Task: estimate the HSE06 result for an O vacancy with 2 N in place of 2 O beside it near the interface of Al2O3 on GaN(0001) (interface 1 between GaN (Ga face, (0001)) and amorphous Al2O3, 0.8 Å into the Al2O3) (remark: one site in one model; shallow levels aren't counted; involves a charge at which two N have bonded as N2 or its anion; the defect moves or rebonds away from this site; includes a wider rearrangement of the stack).
Answer: equilibrium trap charge state with the Fermi level at E_v of GaN 4 e and lowest-energy charge state with the Fermi level at the GaN CBM 0.00 e

Q: What does TASK give for interstitial H near the interface of Al2SiO5 on GaN(0001) (1.8 Å into the amorphous Al2SiO5 from interface 1, the Ga face, (0001), of GaN against Al2SiO5, bonded to 1 O at charge +1, bonded to 1 Si at charge -1) (remark: one site in one model; shallow levels aren't counted; includes a wider rearrangement of the stack; its depth differs with its charge)?
A: The equilibrium trap charge state with the Fermi level at E_v of GaN is 1 e and the lowest-energy charge state with the Fermi level at the GaN CBM is -1 e.

Task: estimate the HSE06 result for the N_O defect near the interface of SiO2 with the polar faces of GaN (depth 5.8 Å in a-SiO2 from interface 1 with the Ga face (0001) of GaN, site with 2 Si neighbours) (remark: one site in one model; shallow levels aren't counted).
Answer: equilibrium trap charge state with the Fermi level at E_v of GaN 1 e and lowest-energy charge state with the Fermi level at the GaN CBM -1 e

Q: What does TASK give for an N dangling bond (backed by two Si) near the interface of Si3N4 on GaN(1-100) (3.4 Å into the a-Si3N4 from interface 2) (remark: one site in one model; shallow levels aren't counted)?
A: The equilibrium trap charge state with the Fermi level at E_v of GaN is 1 e and the lowest-energy charge state with the Fermi level at the GaN CBM is -1 e.